[EAM (force field)] WPt4 (I4/m), +1.2% biaxial strain in the (110) plane: cell volume per atom = 16 Å³/atom
[r2SCAN] tetragonal zirconium titanium nitride (ZrTi2N3) (#139), -1.5% uniaxial deformation along [110]: calculated energy band gap = 0.0 eV
[r2SCAN] cubic cesium rubidium iridium oxide (Cs2RbIrO6) (#225): cell volume per atom = 19 Å³/atom
[PET-OMat-S (machine-learned potential)] hexagonal Co-Cu-Al compound CoCuAl6 (#187): E_f = -0.2 eV atom⁻¹
[r2SCAN] monoclinic As3AuO6 (#12), 2 GPa: ρ = 6.337 g/cm3, average distance from each atom to its closest neighbor = 1.850 Å, mean first-shell distance ⟨R⟩ for the As site = 2.074 Å
[HSE06] cubic barium iridium nickel oxide (Ba2IrNiO6) (#225) (remark: doubtful): calculated energy band gap = 1.7 eV
[rMS-RPBEl] hexagonal scandium tin phosphide (Sc3SnP2) (#194): E_f = -1.3 eV atom⁻¹
[r2SCAN] monoclinic Ag2SiTe3 (#8), applied [100]–[010] shear of +6.75%: average distance from each atom to its closest neighbor = 2.596 Å, shortest center-to-vertex distance in the Te coordination polyhedron = 2.477 Å, longest Te–neighbour distance in the first coordination sphere = 3.147 Å
[r2SCAN] Ca2NbIrO6 (Fm-3m): E_f = -2.5 eV atom⁻¹
[r2SCAN] tetragonal Eu-Mg-Bi compound EuMgBi2 (#139): calculated energy band gap = 0.0 eV
[r2SCAN] rhombohedral Ag2MnSO6 (#146): effective mass of electrons = 0.61 m_e
[r2SCAN+SOC] YPd5Al4 (P4/mmm), -0.75% uniaxial strain along [100] (remark: doubtful): near-Fermi-level density of states (DOS, window half-width ≈ 0.2 eV) = 0.373 states/eV per atom
[PBEsol] monoclinic yttrium iron carbide (Y2FeC2) (#12), NM calculation: cell parameter a = 10.74 Å, unit-cell parameter b = 4.961 Å, cell parameter along the c axis = 6.644 Å, ρ = 5.691 g/cm3, average distance from each atom to its closest neighbor = 2.060 Å
[HISS] trigonal rubidium iridium sulfide (RbIrS2) (#164): Debye temperature from elastic constants = 315.6 K
[WC] orthorhombic Cd3SnS3Te (#38): near-Fermi-level density of states (DOS, window half-width ≈ 0.2 eV) = 0.141 states/eV per atom
[PBEsol] AuCd2AlTe4 (I-42m), on the lattice of AgCd2AlTe4: c33 = 58.54 GPa, c44 = 22.45 GPa, Voigt-Reuss-Hill Poisson ratio ν_VRH = 0.340, longitudinal sound speed in the polycrystalline material = 3.321 km/s, aggregate shear-wave velocity V_S = 1.634 km/s, Debye temperature from elastic constants = 172.0 K
[r2SCAN] gamma-Ni: magnetic moment = 0.7 μB/atom; vs expt.: saturation moment per atom = 0.605 μB (absolute saturation)
[r2SCAN+rVV10] monoclinic C14H24N2NiO15P4 (#15), -2% equibiaxial strain in (001): cell parameter a = 18.24 Å, unit-cell parameter b = 17.04 Å, cell parameter along the c axis = 7.315 Å, ρ = 1.971 g/cm3, average distance from each atom to its closest neighbor = 1.171 Å, shortest center-to-vertex distance in the N coordination polyhedron = 1.331 Å
[HSE06] TaSn2 (P6422): calculated energy band gap = 0.0 eV
[PET-OMat-S (machine-learned potential)] trigonal barium strontium cobalt oxide (Ba3SrCo2O9) (#164): shear modulus (VRH average) = 41.61 GPa, isotropic Young's modulus in the Voigt–Reuss–Hill (VRH) scheme = 106.5 GPa, c11 = 147.2 GPa, c12 = 66.55 GPa, c13 = 44.59 GPa, c33 = 127.5 GPa
[PBEsol] orthorhombic GaAlPSb (#26): E_f = -0.2 eV atom⁻¹
[HSEsol] Ba2ZnSeO6 (Fm-3m): calculated energy band gap = 1.1 eV
[TASK] trigonal rubidium manganese bismuth chloride (RbMnBiCl6) (#149) (remark: doubtful): hole conductivity effective mass (directional harmonic mean) = 5.646 m_e
[PBEsol] eta-UO3: E_f = -3.0 eV atom⁻¹; vs expt.: UO3 (phase not stated): formation enthalpy = -302 kcal/mol, or -3.27 eV/atom (298 K)
[HSE06] rhombohedral zirconium niobium selenide (ZrNb3Se8) (#166), -1.2% equibiaxial strain in (0001): near-Fermi-level density of states (DOS, window half-width ≈ 0.4 eV) = 0.349 states/eV per atom
[WC] cubic yttrium gallium oxide (YGaO3) (#221): cell volume per atom = 11 Å³/atom
[r2SCAN] Cd5S2SeTe2 (I4mm), at 2 GPa: near-Fermi-level density of states (DOS, window half-width ≈ 0.2 eV) = 0.122 states/eV per atom
[WC] tetragonal scandium aluminum nitride (Sc5AlN6) (#123) (remark: doubtful: it includes the strain energy of another functional's geometry): E_f = -1.9 eV atom⁻¹
[r2SCAN] trigonal Cd3Zn5S4Se4 (#156), 2 GPa: hole conductivity effective mass (directional harmonic mean) = 0.439 m_e
[SevenNet-l3i5 (machine-learned potential)] tetragonal EuCuSBr (#129): E_f = -1.1 eV atom⁻¹
[PBEsol] cubic Co-In compound Co7In (#225): cell volume per atom = 11 Å³/atom
[PET-OMat-S (machine-learned potential)] rhombohedral CdMg3S3Te (#160): bulk modulus K = 47 GPa